DFT results

| Compound | Case | Theory | Remark | Result |
|---|---|---|---|---|
| SiF2* dissociation to SiF* + F* on O/Mo(110) with 10.7 O atoms/nm² | simulation cell of 1.12 nm² in the surface plane | harmonic transition-state theory on rev-vdW-DF2 | this method missed its lab check on clean surfaces' barriers; the layer has a lower arrangement that the search missed; the layer rearranges into a higher form than its reference, and a lower one may exist | log10 of the reverse rate coefficient in s⁻¹ per surface site at 300 °C, for unit coverages of the reacting species 3.5 |
| reaction H2* → 2 H* on Ru(0001) precovered with 2.9 tmm per nm² | 1.02 nm² cell, tmm: trimethylenemethane | harmonic transition-state theory on RPBE//rev-vdW-DF2 | - | log10 of the reverse rate coefficient in s⁻¹ per surface site at 300 °C, for unit coverages of the reacting species 8.7; log10 of the reactive sticking coefficient at 300 °C, neglecting site blocking by the layer -3.1 |
| Br loss from SiBr2* to give SiBr* and Br* on the Si-terminated (10-11) facet of hexagonal-phase MoSi2 | - | harmonic transition-state theory on r2SCAN+rVV10//rev-vdW-DF2 | the same calculation in rev-vdW-DF2 missed its lab check on barriers; the surface itself rearranges | log10 of the reverse rate coefficient in s⁻¹ per surface site at 300 °C, for unit coverages of the reacting species 4.5 |
| the reaction RhCl* → Rh* + Cl* on Rh(211) precovered with 7.5 O per nm² | 1.07 nm² cell | harmonic transition-state theory on rev-vdW-DF2 | this method missed its lab check on clean surfaces' barriers; the barrier may be far too high, as the path may not begin at the reactant's lowest pose; the surface itself rearranges; the layer rearranges into a higher form than its reference, and a lower one may exist | log10 of the reverse rate coefficient in s⁻¹ per surface site at 300 °C, for unit coverages of the reacting species 8.2 |